Calculations on MnOBr in Pmmn with BEEF-vdW yield a theoretical energy band gap of 0.0 eV.
Calculations on monoclinic C7H4Br2O in P21/m with HSE06+D3(BJ) yield a theoretical energy band gap of 2.8 eV.